Q: What does r²SCAN give for a neutral Y vacancy in YZn12 (I4/mmm) (Y-rich)?
A: The formation energy is 3.8 eV.